Simulation summary

ωB97M-V/C-PCM//B3LYP-D4 predicts that the reaction GeH<sub>2</sub>(SiH<sub>3</sub>)-H + F⁻ (Ge-H cleavage, aqueous, SiGe cluster model) (adduct-free direct pathway, 1 M etchant, 3 added explicit waters) (remark: this method missed its lab check; the change with temperature is unreliable; ωB97M-V's barriers for Ge and SiGe are far above those from measured etch rates) has a log10 of the Eyring rate constant per bond (s⁻¹) at 80 °C and 1 M etchant of -13.1.
LC-ωPBE-D3(BJ)/SMD//B3LYP-D4 gives the aqueous cleavage of the Si-Ge bond of SiH(GeH3)(OH)-GeH3 (a cluster model of SiGe) by OH⁻ with N(CH3)4⁺ (3 further explicit waters, etchant at 1 mol/L, its parts already together, associative path) (remark: this method missed its lab check; the change with temperature is unreliable; ωB97M-V's barriers for Ge and SiGe are far above those from measured etch rates) a common logarithm of the transition-state theory (TST) rate per bond per second with 1 molar pre-associated etchant at 80 °C of 3.1.
r2SCAN-D4/SMD//B3LYP-D4 predicts that the aqueous oxidation of the Al-N bond of Al(OH)2(H2O)-NH2 (a cluster model of AlN) by H2O2 (3 further explicit waters, etchant at 1 mol/L, multistep oxidation) (remark: this method missed its lab check; the change with temperature is unreliable; the metal has fewer neighbors than in many solids, so may react far more easily than its film; the metal may hold too few waters; ωB97M-V's barriers on metals are below measured ones) has a log10 of the Eyring rate constant per bond (s⁻¹) at 80 °C and 1 M etchant of -3.0.
LC-ωPBE-D3(BJ)/SMD//B3LYP-D4 gives the aqueous cleavage of the Sn-O bond of Sn(OH)-OSnOH (a cluster model of SnO) by HF2⁻ (3 further explicit waters, etchant at 1 mol/L, a path on which the metal first binds the new group) (remark: this method missed its lab check; the change with temperature is unreliable; rough, as its top isn't a saddle; the metal has fewer neighbors than in many solids, so may react far more easily than its film; the metal may hold too few waters; ωB97M-V's barriers on metals are below measured ones; forms with a further bridge, which can be much lower, were left out) a log10 of the Eyring rate constant per bond (s⁻¹) at 80 °C and 1 M etchant of 9.7.